Formula  Symmetry  Theory  Permittivity at 633 nm (ε1)  Permittivity at 633 nm (ε2)
BaAgAu<sub>10</sub> intermetallic  Pmmm  DFT-r2SCAN  -4.4  13
BaAgAu<sub>2</sub>Zn<sub>2</sub> intermetallic  P-3m1  DFT-r2SCAN  -5.4  13
CaMgAuIn intermetallic  C2/m  DFT-r2SCAN  -3.1  20
hafnium zirconium nitride (HfZrN<sub>2</sub>)  P6<sub>3</sub>/mmc  DFT-r2SCAN  -0.86  35
Y<sub>2</sub>Pd<sub>3</sub>PtAl<sub>2</sub> intermetallic  P3m1  DFT-r2SCAN  -7.1  8.6
potassium manganese fluoride (K<sub>3</sub>Mn<sub>4</sub>F<sub>12</sub>)  Im-3m  r2SCAN+U  1.0  0.08
La<sub>4</sub>MgAl<sub>2</sub> intermetallic  R-3m  DFT-r2SCAN  -0.52  20
CuAgAu<sub>4</sub> intermetallic  Cmmm  DFT-r2SCAN  -11  5.9
Sr<sub>2</sub>Pd<sub>3</sub>Bi<sub>4</sub> intermetallic  I4/mmm  r2SCAN+rVV10  -6.1  9.4
LaSc<sub>2</sub>Zr intermetallic  R3m  DFT-r2SCAN  -6.6  24
Ba6Se3SCl2  C2/m  r2SCAN+rVV10  1.4  0.26
Sc<sub>2</sub>MgHf intermetallic  R-3m  DFT-r2SCAN  -4.9  19
Ba<sub>5</sub>Mg<sub>4</sub>Zn<sub>4</sub> intermetallic  I4/m  DFT-r2SCAN  -7.7  13
calcium palladium silicide (CaPdSi<sub>2</sub>)  Immm  DFT-r2SCAN  0.49  17
yttrium molybdenum boride (YMoB<sub>3</sub>)  P2<sub>1</sub>/m  DFT-r2SCAN  3.5  18
HoNi4P2  #136  DFT-r2SCAN  -3.3  14